We ran harmonic transition-state theory on rev-vdW-DF2 on the reaction Rh(cod)(Cp)* + O* → Rh(cod)* + cyclo[CH(O)CHCHCHCH]* on Rh(100) (cod: 1,5-cyclooctadiene) (remark: this method missed its lab check on barriers; the path may rise further; the barrier may be too low, as DFT didn't follow the whole path; only an estimate, as no saddle converged) and found that its log10 of the forward rate coefficient in s⁻¹ per surface site at 200 °C, for unit coverages of the reactants is 6.1, its log10 of the forward rate coefficient in s⁻¹ per surface site at 300 °C, for unit coverages of the reactants is 7.2, its log10 of the forward rate coefficient in s⁻¹ per surface site at 400 °C, for unit coverages of the reactants is 8.0 and its log10 of the backward rate constant in site⁻¹ s⁻¹ at 300 °C and unit coverages is -6.2.
When SiIOCH₃* → CH₃O* + SiI* on the Si-terminated ZrSi₂(021) surface (c < a < b) is calculated with harmonic transition-state theory on r2SCAN+rVV10//rev-vdW-DF2 (remark: the same calculation in rev-vdW-DF2 missed its lab check on barriers), the log10(k_1/s⁻¹), forward step, T = 200 °C is 4.1, the log10(k_1/s⁻¹), forward step, T = 300 °C is 5.5, the log10(k_1/s⁻¹), forward step, T = 400 °C is 6.4 and the log10 of the backward rate constant in site⁻¹ s⁻¹ at 300 °C and unit coverages is -1.2.
We ran harmonic transition-state theory on optB88-vdW//rev-vdW-DF2 on the reaction Ir(hfac)(CO)2* → Ir(hfac)(CO)* + CO* on Ir(111) precovered with 5.6 CO per nm² (1.61 nm² cell, hfac: hexafluoroacetylacetonate) (remark: the same calculation in rev-vdW-DF2 missed its lab check on clean surfaces' barriers; may be too fast, as any rise to the separated fragments isn't counted) and found that its log10(k_1/s⁻¹), forward step, T = 200 °C is 10.4, its log10(k_1/s⁻¹), forward step, T = 300 °C is 10.8, its log10(k_1/s⁻¹), forward step, T = 400 °C is 11.1 and its log10 of the reactive sticking probability at 300 °C, assuming no blocking by the layer is 0.0.
We ran harmonic transition-state theory on RPBE//rev-vdW-DF2 on dissociation of adsorbed Si₃H₈ into adsorbed SiH₃SiH₂ and SiH₃ on the Si-terminated (111) surface of C54 TiSi₂ carrying 1.7 C₆H₆ per nm² (cell cross-section 1.82 nm^2) (remark: a pose with a barely broken bond is lower; an adsorbed state may be short-lived; it may split as it lands; the reactant is unbound in this method, so this means little) and found that its log10(k_1/s⁻¹), forward step, T = 200 °C is 3.0, its log10(k_1/s⁻¹), forward step, T = 300 °C is 4.4 and its log10(k_1/s⁻¹), forward step, T = 400 °C is 5.4.
We ran harmonic transition-state theory on optB88-vdW//rev-vdW-DF2 on SiH₃Cl(ads) → SiH₂Cl(ads) + H(ads) on Ni-terminated δ-Ni₂Si(100) (axes b < a < c), Cl-precovered at 5.7 nm⁻² (cell cross-section 1.05 nm^2) (remark: the same calculation in rev-vdW-DF2 missed its lab check on clean surfaces' barriers; the layer rearranges into a higher form than its reference, and a lower one may exist; the barrier may be too high, as the path starts above the reactants' lowest state) and found that its log10(k_1/s⁻¹), forward step, T = 200 °C is 9.1, its log10(k_1/s⁻¹), forward step, T = 300 °C is 9.8 and its log10(k_1/s⁻¹), forward step, T = 400 °C is 10.3.
We ran harmonic transition-state theory on r2SCAN+rVV10//rev-vdW-DF2 on the dissociation of adsorbed Ta(CH₂)(CH₃) to adsorbed Ta(CH₃) and CH₂ on N-terminated ε-TaN(101̄1) (remark: the same calculation in rev-vdW-DF2 missed its lab check on barriers) and found that its log10(k_1/s⁻¹), forward step, T = 200 °C is 7.3, its log10(k_1/s⁻¹), forward step, T = 300 °C is 8.5, its log10(k_1/s⁻¹), forward step, T = 400 °C is 9.4 and its log10 of the backward rate constant in site⁻¹ s⁻¹ at 300 °C and unit coverages is 8.7.
When the reaction CH2CCH* → CHCCH* + H* on Hf/N-terminated HfN(100) is calculated with harmonic transition-state theory on optB88-vdW//rev-vdW-DF2 (remark: the same calculation in rev-vdW-DF2 missed its lab check on barriers), the log10(k_1/s⁻¹), forward step, T = 200 °C is 1.7, the log10(k_1/s⁻¹), forward step, T = 300 °C is 3.6, the log10(k_1/s⁻¹), forward step, T = 400 °C is 5.0 and the log10 of the backward rate constant in site⁻¹ s⁻¹ at 300 °C and unit coverages is 3.2.
We ran harmonic transition-state theory on r2SCAN+rVV10//rev-vdW-DF2 on the reaction Al(CH3CH(CH2)CH3)2* → Al(CH3CH(CH2)CH3)* + CH3CH(CH2)CH3* on Al/Cu-terminated θ-CuAl2(101) (remark: the same calculation in rev-vdW-DF2 missed its lab check on barriers) and found that its log10(k_1/s⁻¹), forward step, T = 200 °C is 8.9, its log10(k_1/s⁻¹), forward step, T = 300 °C is 9.6, its log10(k_1/s⁻¹), forward step, T = 400 °C is 10.0 and its log10 of the backward rate constant in site⁻¹ s⁻¹ at 300 °C and unit coverages is 7.5.
We ran harmonic transition-state theory on r2SCAN+rVV10//rev-vdW-DF2 on HCOOH* → CHOH* + O* on acac-precovered Mo(110) (2.3 acac/nm²) (1.75 nm² cell, acac: acetylacetonate) (remark: the same calculation in rev-vdW-DF2 missed its lab check on clean surfaces' barriers; the layer has a lower arrangement that the search missed) and found that its log10(k_1/s⁻¹), forward step, T = 200 °C is 10.4, its log10(k_1/s⁻¹), forward step, T = 300 °C is 10.9, its log10(k_1/s⁻¹), forward step, T = 400 °C is 11.2 and its log10 of the backward rate constant in site⁻¹ s⁻¹ at 300 °C and unit coverages is -4.4.
We ran harmonic transition-state theory on rev-vdW-DF2 on the decomposition step of surface-bound cyclic CH(SiI₂)CHCHCHCH to cyclic CH(SiI)CHCHCHCH plus adsorbed I on Si/Ti-terminated Ti₅Si₃(0001) (remark: this method missed its lab check on barriers; the surface itself rearranges; the program warned about an electronic state) and found that its log10(k_1/s⁻¹), forward step, T = 200 °C is 6.0, its log10(k_1/s⁻¹), forward step, T = 300 °C is 7.2 and its log10(k_1/s⁻¹), forward step, T = 400 °C is 8.0.
We ran harmonic transition-state theory on optB88-vdW//rev-vdW-DF2 on bond scission in SiH₃SiH* to give SiH₃* and SiH* on NiSi(010) with a mixed Ni–Si termination (axis convention b < a < c) (remark: the same calculation in rev-vdW-DF2 missed its lab check on barriers; the saddle has no imaginary mode on a rigid slab; the saddle is mainly another motion than the bond's breaking) and found that its log10(k_1/s⁻¹), forward step, T = 200 °C is 8.7, its log10(k_1/s⁻¹), forward step, T = 300 °C is 9.5 and its log10(k_1/s⁻¹), forward step, T = 400 °C is 10.0.
We ran harmonic transition-state theory on rev-vdW-DF2 on the reaction Ni(tmeda)* → Ni* + tmeda* on Si-terminated NiSi2(111) precovered with 5.2 Cl per nm² (1.15 nm² cell, tmeda: tetramethylethylenediamine) (remark: this method missed its lab check on clean surfaces' barriers) and found that its log10(k_1/s⁻¹), forward step, T = 200 °C is 5.6, its log10(k_1/s⁻¹), forward step, T = 300 °C is 7.0, its log10(k_1/s⁻¹), forward step, T = 400 °C is 8.1 and its log10 of the backward rate constant in site⁻¹ s⁻¹ at 300 °C and unit coverages is 9.2.
When the surface step SiHN(CH₃)₂* → N(CH₃)₂* + SiH* on molybdenum/silicon-terminated tetragonal MoSi₂(110) is calculated with harmonic transition-state theory on rev-vdW-DF2 (remark: this method missed its lab check on barriers), the log10(k_1/s⁻¹), forward step, T = 200 °C is 7.3, the log10(k_1/s⁻¹), forward step, T = 300 °C is 8.4, the log10(k_1/s⁻¹), forward step, T = 400 °C is 9.2 and the log10 of the backward rate constant in site⁻¹ s⁻¹ at 300 °C and unit coverages is 7.3.
When the reaction Co(CH3C(CH2)CH3)(tmeda)Cl* → Co(tmeda)Cl* + CH3C(CH2)CH3* on Al/Co-terminated CoAl(110) (tmeda: tetramethylethylenediamine) is calculated with harmonic transition-state theory on optB88-vdW//rev-vdW-DF2 (remark: the same calculation in rev-vdW-DF2 missed its lab check on barriers; a bond is so stretched that an adsorbate may be little more than its pieces), the log10(k_1/s⁻¹), forward step, T = 200 °C is 7.7 and the log10(k_1/s⁻¹), forward step, T = 300 °C is 9.1.
We ran harmonic transition-state theory on RPBE//rev-vdW-DF2 on the reaction Sc(Me-amd)3* → Sc(CH3NC(CH3)NCH2)(Me-amd)2* + H* on Al/Sc-terminated Al3Sc(111) precovered with 3.4 C2H5 per nm² (2.03 nm² cell, Me-amd: N,N'-dimethylacetamidinate) (remark: may be too fast, as any rise to the separated fragments isn't counted; the reactant is unbound in this method, so this means little) and found that its log10(k_1/s⁻¹), forward step, T = 200 °C is 1.9, its log10(k_1/s⁻¹), forward step, T = 300 °C is 3.8 and its log10(k_1/s⁻¹), forward step, T = 400 °C is 5.2.
We ran harmonic transition-state theory on RPBE//rev-vdW-DF2 on the surface reaction NH₃* + Br* ⟶ NH₂* + HBr* on the W(110) slab (remark: a lower path, on which other bonds change too, may exist) and found that its log10 of the forward rate coefficient in s⁻¹ per surface site at 200 °C, for unit coverages of the reactants is -7.0, its log10 of the forward rate coefficient in s⁻¹ per surface site at 300 °C, for unit coverages of the reactants is -3.7, its log10 of the forward rate coefficient in s⁻¹ per surface site at 400 °C, for unit coverages of the reactants is -1.3 and its log10 of the backward rate constant in site⁻¹ s⁻¹ at 300 °C and unit coverages is 9.3.
When the reaction MoH2Cp2* → MoH2(Cp)* + (Cp)* on Si-terminated Mo5Si3(110) is calculated with harmonic transition-state theory on optB88-vdW//rev-vdW-DF2 (remark: the same calculation in rev-vdW-DF2 missed its lab check on barriers; the saddle has no imaginary mode on a rigid slab; DFT didn't follow the whole path), the log10(k_1/s⁻¹), forward step, T = 200 °C is 10.9, the log10(k_1/s⁻¹), forward step, T = 300 °C is 11.3, the log10(k_1/s⁻¹), forward step, T = 400 °C is 11.6, the log10 of the backward rate constant in site⁻¹ s⁻¹ at 300 °C and unit coverages is -0.7 and the common logarithm of the reaction probability per molecule striking the surface from the gas at 300 °C is 0.0.
When the elementary step H₂* → 2 H* on the Co/Si-terminated (100) surface of CoSi bearing 17.9 preadsorbed H per nm² (cell cross-section 1.17 nm^2) is calculated with harmonic transition-state theory on rev-vdW-DF2 (remark: this method missed its lab check on clean surfaces' barriers; getting through the layer probably has a higher barrier), the log10(k_1/s⁻¹), forward step, T = 200 °C is 9.3, the log10(k_1/s⁻¹), forward step, T = 300 °C is 9.4, the log10(k_1/s⁻¹), forward step, T = 400 °C is 9.5, the log10 of the backward rate constant in site⁻¹ s⁻¹ at 300 °C and unit coverages is 13.1 and the log10 of the reactive sticking probability at 300 °C, assuming no blocking by the layer is -2.3.
We ran harmonic transition-state theory on rev-vdW-DF2 on the reaction SiHBr2* → SiBr2* + H* on Sc/Si-terminated ScSi(010) (axes c < a < b) (remark: this method missed its lab check on barriers; an adsorbate has partly split; only an estimate, as no saddle converged) and found that its log10(k_1/s⁻¹), forward step, T = 200 °C is 11.8, its log10(k_1/s⁻¹), forward step, T = 300 °C is 12.1 and its log10(k_1/s⁻¹), forward step, T = 400 °C is 12.3.
We ran harmonic transition-state theory on RPBE//rev-vdW-DF2 on the reaction SiH* → H* + Si* on Si-terminated Mo3Si(110) precovered with 8.9 C per nm² (cell cross-section 1.35 nm^2) (remark: the surface itself rearranges; the layer rearranges into a higher form than its reference, and a lower one may exist; the barrier may be far too high, as the path may not begin at the reactant's lowest pose; may include a further rebuilding of the surface) and found that its log10(k_1/s⁻¹), forward step, T = 200 °C is 3.6, its log10(k_1/s⁻¹), forward step, T = 300 °C is 5.3 and its log10(k_1/s⁻¹), forward step, T = 400 °C is 6.4.
We ran harmonic transition-state theory on r2SCAN+rVV10//rev-vdW-DF2 on the reaction CH3NC(CH3)NC* + O* → CH2NC(CH3)NC* + OH* on Co(0001) (remark: the same calculation in rev-vdW-DF2 missed its lab check on barriers) and found that its log10 of the forward rate coefficient in s⁻¹ per surface site at 200 °C, for unit coverages of the reactants is 1.4, its log10 of the forward rate coefficient in s⁻¹ per surface site at 300 °C, for unit coverages of the reactants is 3.3, its log10 of the forward rate coefficient in s⁻¹ per surface site at 400 °C, for unit coverages of the reactants is 4.6 and its log10 of the backward rate constant in site⁻¹ s⁻¹ at 300 °C and unit coverages is 2.4.
We ran harmonic transition-state theory on RPBE//rev-vdW-DF2 on the reaction AlCpCl* → AlCl* + (Cp)* on Al-terminated NiAl(100) (remark: an adsorbate's ring lies on the surface, and has nearly left its metal) and found that its log10(k_1/s⁻¹), forward step, T = 200 °C is 3.0, its log10(k_1/s⁻¹), forward step, T = 300 °C is 4.9 and its log10(k_1/s⁻¹), forward step, T = 400 °C is 6.3.
When the decomposition of AlH(CH₃)₂* to AlH(CH₃)* + CH₃* on PF₃-covered Al/Rh-terminated RhAl(110) at 3.0 PF₃/nm² (cell cross-section 1.01 nm^2) is calculated with harmonic transition-state theory on rev-vdW-DF2 (remark: this method missed its lab check on clean surfaces' barriers; the layer rearranges into a higher form than its reference, and a lower one may exist), the log10(k_1/s⁻¹), forward step, T = 200 °C is 9.8, the log10(k_1/s⁻¹), forward step, T = 300 °C is 10.3, the log10(k_1/s⁻¹), forward step, T = 400 °C is 10.7 and the log10 of the reactive sticking probability at 300 °C, assuming no blocking by the layer is 0.0.
We ran harmonic transition-state theory on optB88-vdW//rev-vdW-DF2 on the reaction SiCl4* → SiCl3* + Cl* on Si-terminated MnP-type RhSi(011) (axes b < a < c) precovered with 3.8 CH2CHCH2 per nm² (cell cross-section 1.58 nm^2) (remark: the same calculation in rev-vdW-DF2 missed its lab check on clean surfaces' barriers; the layer rearranges into a lower form than its reference; counts from the reactant's rearranged layer; the top may be too high, as its layer is in a higher form than the reactant's; the barrier may be too low, as DFT didn't follow the whole path; may be too fast, as any rise to the separated fragments isn't counted) and found that its log10(k_1/s⁻¹), forward step, T = 200 °C is -6.8, its log10(k_1/s⁻¹), forward step, T = 300 °C is -3.2 and its log10(k_1/s⁻¹), forward step, T = 400 °C is -0.7.
We ran harmonic transition-state theory on optB88-vdW//rev-vdW-DF2 on AlH(CH₃)* → Al(CH₃)* + H* on the Al-terminated Ni₂Al₃(101̄1) surface (remark: the same calculation in rev-vdW-DF2 missed its lab check on barriers) and found that its log10(k_1/s⁻¹), forward step, T = 200 °C is 10.8, its log10(k_1/s⁻¹), forward step, T = 300 °C is 11.2, its log10(k_1/s⁻¹), forward step, T = 400 °C is 11.5 and its log10 of the backward rate constant in site⁻¹ s⁻¹ at 300 °C and unit coverages is 9.7.
We ran harmonic transition-state theory on RPBE//rev-vdW-DF2 on the surface reaction SiH₂I₂* → SiHI₂* + H* on silicon-terminated TaSi₂(101̄2) precovered with 3.9 N(CH₃)₂/nm² (cell cross-section 1.53 nm^2) (remark: an adsorbed state may be short-lived; it may split as it lands; the layer rearranges into a higher form than its reference, and a lower one may exist; the barrier may be far too high, as the top wasn't joined to the reactant; no saddle, as the path falls straight to the products; the reactant is unbound in this method, so this means little) and found that its log10(k_1/s⁻¹), forward step, T = 200 °C is -5.0, its log10(k_1/s⁻¹), forward step, T = 300 °C is -2.0 and its log10(k_1/s⁻¹), forward step, T = 400 °C is 0.1.
We ran harmonic transition-state theory on r2SCAN+rVV10//rev-vdW-DF2 on the reaction H2* + F* → HF* + H* on Ru/Si-terminated CsCl-type RuSi(110) precovered with 15.4 F per nm² (cell cross-section 0.97 nm^2) (remark: the same calculation in rev-vdW-DF2 missed its lab check on clean surfaces' barriers; the surface itself rearranges; the layer rearranges into a lower form than its reference; an adsorbed state may be short-lived; the layer has a lower arrangement that the search missed; the search may have missed a lower arrangement of the layer; may include a further rebuilding of the surface; the layer is metastable) and found that its log10 of the forward rate coefficient in s⁻¹ per surface site at 200 °C, for unit coverages of the reactants is 6.2, its log10 of the forward rate coefficient in s⁻¹ per surface site at 300 °C, for unit coverages of the reactants is 7.4, its log10 of the forward rate coefficient in s⁻¹ per surface site at 400 °C, for unit coverages of the reactants is 8.2 and its log10 of the backward rate constant in site⁻¹ s⁻¹ at 300 °C and unit coverages is 1.3.
We ran harmonic transition-state theory on RPBE//rev-vdW-DF2 on Pt(CH₂CHCH₂)(CH₂CHCH) dissociation into Pt(CH₂CHCH₂) and CH₂CHCH on the Si-terminated (011) surface of PtSi (lattice axes b < a < c) (remark: the barrier may be far too high, as the path may not begin at the reactant's lowest pose) and found that its log10(k_1/s⁻¹), forward step, T = 200 °C is 8.3, its log10(k_1/s⁻¹), forward step, T = 300 °C is 9.1, its log10(k_1/s⁻¹), forward step, T = 400 °C is 9.7 and its log10 of the backward rate constant in site⁻¹ s⁻¹ at 300 °C and unit coverages is 4.8.
We ran harmonic transition-state theory on rev-vdW-DF2 on the CH₃CH(CH₃)OH* → CH₃CH(CH₂)OH* + H* step on the (0001) facet of Ru precovered with 0.6 p-cymene per nm² (1.59 nm² cell, cymene: p-cymene) (remark: this method missed its lab check on clean surfaces' barriers; may be too fast, as any rise to the separated fragments isn't counted) and found that its log10(k_1/s⁻¹), forward step, T = 200 °C is 6.2, its log10(k_1/s⁻¹), forward step, T = 300 °C is 7.3 and its log10(k_1/s⁻¹), forward step, T = 400 °C is 8.0.
When the reaction Ru(Cp)* → Ru(cyclo[CCHCHCHCH])* + H* on Al/Ru-terminated RuAl(110) is calculated with harmonic transition-state theory on r2SCAN+rVV10//rev-vdW-DF2 (remark: the same calculation in rev-vdW-DF2 missed its lab check on barriers; the slab's lower magnetic state isn't used), the log10(k_1/s⁻¹), forward step, T = 200 °C is 3.6, the log10(k_1/s⁻¹), forward step, T = 300 °C is 5.1 and the log10(k_1/s⁻¹), forward step, T = 400 °C is 6.2.
We ran harmonic transition-state theory on optB88-vdW//rev-vdW-DF2 on CH₃C(CH₃)OH* dissociation to CH₃C(CH₂)OH* + H* at the (111) surface of platinum (remark: the same calculation in rev-vdW-DF2 missed its lab check on barriers) and found that its log10(k_1/s⁻¹), forward step, T = 200 °C is 4.8, its log10(k_1/s⁻¹), forward step, T = 300 °C is 6.2, its log10(k_1/s⁻¹), forward step, T = 400 °C is 7.2 and its log10 of the backward rate constant in site⁻¹ s⁻¹ at 300 °C and unit coverages is 4.6.
We ran harmonic transition-state theory on r2SCAN+rVV10//rev-vdW-DF2 on the reaction acac* → CH3C(CH)O* + CH3CO* on Cu(111) (acac: acetylacetonate) (remark: the same calculation in rev-vdW-DF2 missed its lab check on barriers) and found that its log10(k_1/s⁻¹), forward step, T = 200 °C is -0.6.